amorphous SiO2 surface model (OH coverage = 4.1 nm⁻²), band of the symmetric Si-O stretch of OH bonded to Si (mixed with the Si-O stretch of OH bonded to Si; motion of the slab's own bonds; one mode per cell), 1.5 nm² supercell
functional: rev-vdW-DF2
remark: such values missed their lab check in r2SCAN+rVV10; one small patch, and a learned potential made the glass
wave number (harmonic): 872 cm-1

Si, nitrogen-bismuth pair (N_i–Bi_Si), charge +1, Cs symmetry, local vibrational mode: the 3rd highest of 3, mostly of atoms other than the defect's N
functional: RPBE at r2SCAN's lattice
harmonic mode frequency ω (64-site supercell, Brillouin zone sampled at one point): 538 cm-1